First-principles data

Formula	Space group	Functional	Remark	Result
MgMnO3	I4/mcm	RPBE	doubtful: it includes the strain energy of another functional's geometry	formation energy -1.86 eV per atom
bismuth selenochloride	Pnma	MACE-MPA-0+D3(BJ) (machine-learned potential)	-	volume 27.7 Å³ per atom